{"formula": "H|Ge2|CN at +3% strain with 19×10¹² electrons per cm²", "xc": "VASP (PBE, rigid bands)", "Stark shift of the gap [meV]": -44, "gate voltage [V]": 2.09}